DFT (LDA) run on ScCo2Ga2 in I4/mmm, No. 139 finished: density of states within about 0.4 eV of the Fermi level = 0.823 states/eV per atom
SCAN run on W3Sn in Pm-3n, No. 223 finished: density of states within about 0.4 eV of the Fermi level = 0.486 states/eV per atom
DFT (LDA) run on Ge2BiAsSe2 in Cm, No. 8, superlattice period 1 + 1 finished: density of states within about 0.4 eV of the Fermi level = 0.150 states/eV per atom
HISS run on Ta2NbMo3 in R-3m, No. 166 finished: density of states within about 0.4 eV of the Fermi level = 0.446 states/eV per atom
DFT-r2SCAN run on RhPt2AlGa in Cmmm, No. 65, superlattice period 2 + 2 (remark: doubtful: the k-mesh, or the interpolation on it, may be too coarse) finished: density of states within about 0.4 eV of the Fermi level = 0.266 states/eV per atom
TM run on SrNiRuSiGe in Imm2, 1 + 1 superlattice finished: density of states within about 0.4 eV of the Fermi level = 0.428 states/eV per atom
DFT-r2SCAN run on Ag3Sn in I4/mmm, No. 139 finished: density of states within about 0.4 eV of the Fermi level = 0.278 states/eV per atom
rMS-RPBEl run on Sn3Te in P4/mmm (remark: doubtful) finished: density of states within about 0.4 eV of the Fermi level = 0.481 states/eV per atom
PBEsol+SOC run on FeCoZnSi in P4/mmm, No. 123, superlattice period 1 + 1 finished: density of states within about 0.4 eV of the Fermi level = 0.976 states/eV per atom
MS2 run on NbPd3 in Pmmn, No. 59 finished: density of states within about 0.4 eV of the Fermi level = 0.577 states/eV per atom
DFT-r2SCAN run on MnPd4Cu3 in P4/mmm, No. 123 finished: density of states within about 0.4 eV of the Fermi level = 0.351 states/eV per atom, spin polarisation near the Fermi level = 1.47 %, largest spin moment on one atom = 4.010 μB
r2SCAN+rVV10 run on Cr3Mo3Ge2 in R32, No. 155, superlattice period 1 + 1 finished: density of states within about 0.4 eV of the Fermi level = 0.631 states/eV per atom